Simulation summary

Crystal, Space group, Case, Functional, Remark, Result, lab value
In6P3As2Sb, P1, -, r²SCAN, -, length of lattice vector a 6.071 Å; b lattice parameter 7.449 Å; c-axis lattice parameter 8.609 Å, -
In5AgTe8, P-42m, "Sb(Te) defect (next to 1 Ag and 2 In), 1/16 substitution", r²SCAN, -, energy of substitution 1.17 eV, -
Mn4YSi2, Cmmm, "(100) surface, 9.6 Å slab", r²SCAN, -, computed band gap 0.00 eV, -
Rh3Mn2Ge, P-3m1, "(11-20) surface, 6.4 Å slab", HSE06, -, total magnetic moment per atom 1.65 μB per atom, -
Hg2Sn4SeS2Te3, Pm, -, PBEsol, -, median photon energy hν for optical transitions 1.800 eV; alloy formation enthalpy from the Pm parent compounds Sn4Hg2S3Te3 and Sn4Hg2Se3Te3 3.498 meV atom⁻¹, -
IrTi2WO8, Cmm2, "F(O) defect (site 2 of 4), doped with 6.25% fluorine", r²SCAN, -, DOS near EF (about ±0.4 eV) 0.328 states/eV per atom, -
ZnNaKO2, C2/c, "(110) surface, 9.7 Å slab", r2SCAN+D4, -, VBM depth below vacuum 3.11 eV, -
Mg2GeO4, Fd-3m, "Cu(Ge) defect, doped with 12.5% copper", r²SCAN, -, net μ_spin per cell 3 μB; maximum site-projected spin moment 1.104 μB, -
ZrTi3W2Si4, Amm2, -, r2SCAN+rVV10, doubtful: it includes the strain energy of another functional's geometry, formation energy -0.70 eV/atom, -
YMn2Ga4, I4/mmm, "(101) surface, 4.0 Å film", HSEsol, -, computed band gap 0.00 eV, -
Cs4TeHI, I4mm, "V(Cs) (q = 0) defect (next to 2 H), cell size N_atoms = 35", r²SCAN, -, net μ_spin per cell 1 μB; maximum site-projected spin moment 0.174 μB, -
Y2MnSe4, Fd-3m, "neutral Se vacancy, 28-atom cell", HSE06, "doubtful: the moment doesn't fit the electron count, so bands are partly filled on this k-mesh", computed max. energy gap near EF 1.306 eV; computed HOMO-LUMO energy gap ΔEHL 0.000 eV; net μ_spin per cell 18.5 μB; maximum site-projected spin moment 4.516 μB, -
Ga2InSc2N5, C2/m, -, PBEsol, doubtful, mh* (harmonic average over directions) 0.658 m0, -
IrRb2O2F4, C2/m, -, r²SCAN, -, length of lattice vector a 10.21 Å; b lattice parameter 6.038 Å; c-axis lattice parameter 4.786 Å; D_calc 5.303 g/cm³; ⟨dNN⟩ 2.124 Å; β angle of the conventional unit cell 91.12 degrees, -
La3NTe3, C2/m, "C(N) defect, 1/4 substitution", r2SCAN+D3(BJ)-ATM, -, net μ_spin per cell 1 μB; maximum site-projected spin moment 0.273 μB, -
ordered Cd0.8Hg0.2S, Imm2, -, TASK, -, CBM effective mass 0.19 m0, -
AuIr3Ca2Ge4, P-4m2, "Au(Ge) (q = 0) defect (site 2 of 3), cell size N_atoms = 30", PBEsol, "doubtful: the average over energy may be far from the value at the Fermi level itself, and can even change the other way", DOS near EF (about ±0.4 eV) 0.564 states/eV per atom, -
1T-TiS2, -, "Ce(Ti) defect, 1/9 substitution", HSE06+D3(BJ), -, computed max. energy gap near EF 0.773 eV; computed HOMO-LUMO energy gap ΔEHL 0.773 eV, "undoped TiS2 (1T, P-3m1): band gap 0.17 eV"
GaFe2Si, P4/mmm, "As(Si) defect, 1/8 substitution", r2SCAN+rVV10, doubtful, DOS near EF (about ±0.4 eV) 0.726 states/eV per atom; net μ_spin per cell 0.000 μB; maximum site-projected spin moment 0.000 μB, -
InGa3Al2Te6, Cm, -, r2SCAN+D3(BJ), -, formation energy -0.43 eV/atom, -
Ti2GaN, P63/mmc, -, r²SCAN, -, length of lattice vector a 3.001 Å; c-axis lattice parameter 13.27 Å, "a = 3, c = 13.3 Å"
Rh4TiMg3, R-3m, "(11-20) surface, 6.5 Å slab", HSE06, -, WF 4.28 eV, -
YTaN2O, Pmc21, "(010) surface, 18.4 Å film", SevenNet-0 (machine-learned potential), -, specific surface energy 0.68 J/m^2, -
WNb5, Cmmm, "V(Nb) (q = 0) defect (next to 4 Nb and 4 W), 24-site supercell, μ_W at the W-rich limit", HSE06, doubtful: it includes the strain energy of another functional's geometry, defect formation energy 4.05 eV, -